Computed values

## ScPrS₃ (Pnma)
hybrid DFT (HSE06) results
remark: 4f levels left out
calculated smallest valence-to-conduction band separation at the same k-point: 2.87 eV
calculated band gap in the presence of spin-orbit coupling: 2.85 eV